Calculations on BaLaPuO6 [P-31c] with r²SCAN shifted to the HSE06 gap yield a refractive index for 589 nm light polarised normal to the c axis of 2.21 and a refractive index n_c at 589 nm of 2.02.